{"compound": "NaNiSe3U", "space_group": "Cmcm", "method": "DFT-HSE06", "calculated direct band gap [eV]": 1.34}
{"compound": "AsCs4K2Sb", "space_group": "P-6m2", "method": "DFT-HSE06", "calculated direct band gap [eV]": 0.90, "calculated SOC-corrected band gap [eV]": 0.69, "calculated SOC-corrected minimum direct gap [eV]": 0.76}